Computed values

Zn$_2$HgCdSe$_4$ [I$\bar{4}$]
functional: GAM
directionally averaged hole effective mass (harmonic mean): 0.113 m_e
highest Γ-point phonon frequency of the simulation cell: 175.9 cm-1
ΔE$_{mix}$ vs. I$\bar{4}$2d CdZnSe$_2$ and I$\bar{4}$2d HgZnSe$_2$: 0.254 meV atom⁻¹